Simulation summary

Calculations on the V(O)-Si(Hf) complex in HfZrO₄ (Pc, #7) (on the O site with 2 Hf + 1 Zr neighbours at a mean 2.11 Å, net spin 1 μB at charge +1 and 0 μB at charge 0, in a metastable form at charge +1) with r2SCAN + one-dimensional multiphonon theory with HSE06 coupling (remark: it has rearranged away from the named sites; one charge is never the lowest (negative U); the host also self-traps holes; such values missed their lab check badly, and real capture can be far faster) yield a direct nonradiative multiphonon hole capture cross section at T = 300 K, initial charge state 0 of 6.2e-17 cm². Calculations on the V(Si)-Al(Si) complex in 4H-SiC (on the hexagonal site of Si and the quasi-cubic site of Si, net spin 2 μB at charge -1 and 3 μB at charge -2) with HSE06 + one-dimensional multiphonon theory (remark: the same atoms are lower as another defect; the spin is unsure; may be a broken-symmetry spin state; the pair isn't bound at some charges; other routes probably dominate; depends on where the coupling is taken; such values missed their lab check badly, and real capture can be far faster) yield a direct nonradiative multiphonon hole capture cross section at T = 300 K, initial charge state -2 of 2e-24 cm², a direct nonradiative multiphonon hole capture cross section at T = 150 K, initial charge state -2 of 2e-24 cm², a direct nonradiative multiphonon hole capture cross section at T = 450 K, initial charge state -2 of 4.1e-24 cm², a hole capture coefficient C_p at 300 K by direct multiphonon capture, initial charge state -2 of 1.8e-17 cm³/s and a local Arrhenius activation energy of the cross-section for capturing a hole at charge -2, near 300 K of 0.03 eV. Calculations on the La(Hf)-C(O) complex in monoclinic HfO₂ (on the O site with 3 Hf neighbours at a mean 2.08 Å, net spin 1 μB at charge +2 and 2 μB at charge +1, in a metastable form at charge +2) with r2SCAN + one-dimensional multiphonon theory with HSE06 coupling (remark: it has rearranged away from the named sites; one charge is never the lowest (negative U); the host also self-traps holes; from an extrapolated curve; other routes probably dominate; such values missed their lab check badly, and real capture can be far faster) yield a direct nonradiative multiphonon hole capture cross section at T = 300 K, initial charge state +1 of 2e-20 cm². Calculations on the Nᵢ-Fe(Ga) complex in α-GaN (net spin 3 μB at charge +1 and 4 μB at charge 0, in a metastable form at charge +1) with r2SCAN + one-dimensional multiphonon theory with HSE06 coupling (remark: may be a broken-symmetry spin state; other routes probably dominate; such values missed their lab check badly, and real capture can be far faster) yield a σ_n (direct multiphonon, 300 K, q = +1) of 1.3e-21 cm².